First-principles data

Within r2SCAN, monoclinic NaCdGe(010) surface (P21/c, No. 14) is found to have a work function φ of 3.39 eV.